In3Ga3AlSb7 [Cm], Sn substituting for In (site 2 of 3), 1 in 9
functional: PBEsol
calculated E_LUMO − E_HOMO: 0.000 eV

Pd2TaZn, film with its surfaces parallel to the (110) planes, about 8 Å thick, with Co for the outermost Pd
functional: r2SCAN
calculated Eg: 0.0 eV